Task: estimate the r²SCAN on HSE06 geometries result for a carbon interstitial in Si-I (charge -1, spin 1/2, about Cs symmetry, nucleus: C with 3 Si at 1.76 to 1.81 Å, part of the defect, 1.76 Å from the atom with the most spin).
Answer: net unpaired spin inside the atomic Voronoi polyhedron 0.017 electrons

Task: estimate the DD-PBE0 on HSE06 geometries result for an oxygen divacancy in hafnon (HfSiO4) (charge +1, spin 1/2, about C2v symmetry, nucleus: Si with 4 O at 1.62 to 1.65 Å, 5.43 Å from the atom with the most spin, mean of 2 alike).
Answer: net unpaired spin inside the atomic Voronoi polyhedron 0.003 electrons